Simulation summary

Q: What does r2SCAN give for Ca3IrIn5 (P-62m)?
A: The shear modulus μ is 28 GPa and the elastic modulus (E) is 70 GPa.

Q: What does r2SCAN give for the Sc₄SbO₄(AsO₄)₃ (110) surface (P-4m2)?
A: The surface energy γ is 0.94 J/m^2.

Q: What does r2SCAN give for HfNbAl₂ (I4/mmm)?
A: The majority-minus-minority spin polarisation of the current is 0.00 %, the minimum plasma frequency over all directions is 4.94 eV, the intraband plasma frequency maximised over crystal directions is 4.97 eV, the resistivity–MFP product is 13.2 10⁻¹⁶ Ω m², the resistivity–mean free path product along the most favorable axis is 12.7 10⁻¹⁶ Ω m² and the resistivity–mean free path product along the least favorable axis is 14.4 10⁻¹⁶ Ω m².

Q: What does r2SCAN give for the dilute limit of Tl doping in YGa₂ (P6/mmm)?
A: The enthalpy of solution of Tl substituting for Ga is 0.52 eV, the solution energy of Tl on the Ga site at saturation is 0.72 eV, the Tl_Ga defect relaxation volume ΔV_rel is 11.0 Å³ and the binding energy E_bind of the Tl–vacancy pair (Tl on the Ga sublattice) is 0.65 eV.